DFT results

Q: What does PBE+D3(BJ) give for a 2D sheet of ZrSeTe (bilayer, parallel stacking, Se over Se)?
A: The lattice constant a is 3.814 Å, the mean distance to the nearest neighbour is 2.753 Å, the height between the outermost atoms is 9.786 Å and the spacing of the two layers' centres is 6.364 Å.

Q: What does PET-OMat-S+D3(BJ) (machine-learned potential) give for a 2D sheet of WS2 (two monolayers stacked with a 180° twist, sulfur above tungsten)?
A: The binding energy of the two layers is 0.512 J/m².

Q: What does MACE-MPA-0 (machine-learned potential) give for NaLiSb2Se4 [Pmm2] (3 + 3 superlattice)?
A: The formation energy is -0.6 eV per atom.

Q: What does PET-MAD-S 1.6+D3(BJ) (machine-learned potential) give for CsMgBr3 [P63/mmc]?
A: The volume is 32 Å³ per atom.

Task: estimate the PBE result for CdMgZn2Se4 [P-42m].
Answer: volume 26 Å³ per atom

Q: What does SevenNet-l3i5 (machine-learned potential) give for HfScN2 [P4/nmm] (2 + 2 superlattice)?
A: The shear modulus (Hill average) is 125.1 GPa, the Young's modulus (Hill average) is 318.0 GPa, the Poisson's ratio (Hill average) is 0.271, the longitudinal speed of sound in a polycrystal is 6.640 km/s, the transverse speed of sound in a polycrystal is 3.722 km/s and the elastic Debye temperature is 545.4 K.

Q: What does revPBE+D3(BJ) give for a 2D sheet of Bi2SeTe2 (two monolayers stacked with a 180° twist, tellurium above selenium) (remark: doubtful)?
A: The electron affinity is 4.9 eV.

Task: estimate the PBE result for BaSrMn2O6 [P-3m1, #164] (2/2 superlattice) (remark: not the ground state).
Answer: largest spin moment on one atom 2.436 μB

Task: estimate the rev-vdW-DF2 result for a 2D sheet of CrPCl.
Answer: lattice constant a 3.471 Å, mean distance to the nearest neighbour 2.352 Å and height between the outermost atoms 2.603 Å

Task: estimate the PBE+D3(BJ) result for W2S3Se [P3m1, #156].
Answer: volume 18 Å³ per atom

Q: What does PBEsol give for Cu4O2SeS [P2] (1 + 1 superlattice)?
A: The volume is 14 Å³ per atom.

Task: estimate the PET-OMat-S (machine-learned potential) result for GaAlSb2 [P3m1, #156].
Answer: formation energy -0.1 eV per atom

Q: What does HSE03 give for a 2D sheet of MoS2 (180°-twisted bilayer with S in the hollow position)?
A: The electron affinity is 4.1 eV.

Q: What does PBEsol give for GaInAsSb [R3m, #160]?
A: The volume is 28 Å³ per atom.

Task: estimate the r2SCAN result for Hf3Zr3AlSn [R-3] (2 + 2 superlattice).
Answer: density of states within about 0.4 eV of the Fermi level 1.085 states/eV per atom

Task: estimate the PBEsol result for Ba2Ag2BiAs [P-3m1, #164] (2/2 superlattice).
Answer: bulk modulus 45 GPa

Q: What does WC give for W [Im-3m, #229]?
A: The density of states within about 0.4 eV of the Fermi level is 0.478 states/eV per atom.

Q: What does MACE-MPA-0 (machine-learned potential) give for Al2B2N2AsP [P3m1, #156] (2/2 superlattice)?
A: The formation energy is -0.6 eV per atom.

Task: estimate the PET-OMat-S (machine-learned potential) result for HfZrNbNiSi4 [Pm, #6] (1/1 superlattice).
Answer: formation energy -0.6 eV per atom

Q: What does PBE+D3(BJ) give for a sheet of PtTe2?
A: The ionization energy is 4.7 eV.

Q: What does PBE+D3(BJ) give for a 2D sheet of InSe (180°-twisted bilayer with Se in the hollow position)?
A: The ionization energy is 5.6 eV.

Q: What does PBEsol give for Mg6O4SeS [P-3m1, #164] (2/2 superlattice)?
A: The volume is 12 Å³ per atom.

Q: What does PBE+D3(BJ) give for Sb4S2TeSeI4 [Pm, #6] (2/2 superlattice)?
A: The formation energy is -0.5 eV per atom.

Q: What does TPSS give for LiTi2O3 [P-3m1, #164] (remark: doubtful: the average over energy may be far from the value at the Fermi level itself, and can even change the other way)?
A: The density of states within about 0.4 eV of the Fermi level is 0.334 states/eV per atom.